Cr2LiK3O8 (space group P-3m1) by GGA-PBEsol -> atomic volume 14.6 Å3/atom
Ge2SSe (space group Pmc21) by r2SCAN+rVV10 -> a-axis lattice constant 3.706 Å, unit-cell edge length b 4.494 Å, length of lattice vector c 10.75 Å, theoretical density 4.752 g/cc, average nearest-neighbor distance 2.455 Å
MnPS3 (space group C2/m), -1.5% uniaxial strain along [010] by DFT-LDA -> conduction-band effective mass 1.44 m_e
CuGeO2 (space group P4/nmm) by rVV10 -> second-order elastic constant C33 28.22 GPa, second-order elastic constant C44 3.12 GPa, Hill-averaged Poisson ratio 0.329